Task: estimate the SevenNet-l3i5 (machine-learned potential) result for TiWGe2Si2 (space group C2).
Answer: shear modulus (Hill average) 73.91 GPa and Young's modulus (Hill average) 193.6 GPa

Q: What does r²SCAN give for NbSTe (space group R3m)?
A: The density is 5.777 g/cm³, the mean distance to the nearest neighbour is 2.589 Å, the lattice constant a is 3.535 Å, the lattice constant c is 20.12 Å and the mean distance from the Nb site to its 3 nearest neighbours is 2.476 Å.

Task: estimate the EAM (force field) result for TiTa (space group #65) (-1.2% uniaxial strain along [100]).
Answer: lowest optical phonon at the zone centre (negative if imaginary) 72.63 cm⁻¹

Task: estimate the GGA-PBEsol result for Mg2TiSiO6 (space group R3) (+2.4% uniaxial strain along [11-20], other dimensions held) (remark: doubtful).
Answer: hole mass (harmonic mean over directions) 2.658 m_e